Simulation summary

Within PBEsol, a (0 1 0)-oriented Pd1 Ta4 surface (Fmmm) (9.0 Å film) is found to have an electronic DOS in a window of about ±0.2 eV centered on the Fermi energy of 0.977 states/eV per atom. a (1 1 0)-oriented Ag2 Au3 surface (P4/m) (4.5 Å film) was studied in HSE06, where its electronic DOS in a window of about ±0.2 eV centered on the Fermi energy equals 0.180 states/eV per atom. a (1 1 0)-oriented Ru1 Ta3 W2 surface (P4/mmm) (9.0 Å film) was studied in r²SCAN, where its electronic DOS in a window of about ±0.2 eV centered on the Fermi energy equals 0.739 states/eV per atom. Within r²SCAN, a film, in (10-10) orientation, of Ga3 Pt2 Sc3 (about 12 Å thick (on the ordered crystal's own axes)) is found to have an electronic DOS in a window of about ±0.2 eV centered on the Fermi energy of 0.503 states/eV per atom. a (1 1 0)-oriented Hf2 Pt1 V1 surface (P4/mmm) (6.9 Å film) was studied in optB86b-vdW, where its electronic DOS in a window of about ±0.2 eV centered on the Fermi energy equals 1.180 states/eV per atom, its spin polarization around the Fermi energy equals -14.21 % and its maximum local spin moment equals 1.987 μB. Within PBEsol, Ga1 Pd2 Sr2 (Immm) is found to have an electronic DOS in a window of about ±0.2 eV centered on the Fermi energy of 0.524 states/eV per atom. Within HSE06, Sc5Ag4Al (P4/mmm) is found to have an electronic DOS in a window of about ±0.2 eV centered on the Fermi energy of 0.531 states/eV per atom. Within PBEsol, a film, in (111) orientation, of Br6 K2 V1 (about 12 Å thick (on the ordered crystal's own axes), with Ag for the outermost K) is found to have an electronic DOS in a window of about ±0.2 eV centered on the Fermi energy of 0.661 states/eV per atom, a spin polarization around the Fermi energy of 99.98 % and a maximum local spin moment of 1.046 μB. A film, in (100) orientation, of Al1 Y2 Zn2 (about 10 Å thick (on the ordered crystal's own axes), with La for the outermost Y) was studied in PBEsol, where its electronic DOS in a window of about ±0.2 eV centered on the Fermi energy equals 1.022 states/eV per atom. The (100) surface of LaNiAs2 (P4/nmm) (9.9 Å film) was studied in PBEsol, where its electronic DOS in a window of about ±0.2 eV centered on the Fermi energy equals 0.820 states/eV per atom. Within TM, the (11-20) surface of InGaTe (P3m1) (10.4 Å film) is found to have an electronic DOS in a window of about ±0.2 eV centered on the Fermi energy of 0.306 states/eV per atom. The (110) surface of Sc2AgGa (P4/mmm) (7.0 Å film) was studied in SOGGA, where its electronic DOS in a window of about ±0.2 eV centered on the Fermi energy equals 1.085 states/eV per atom.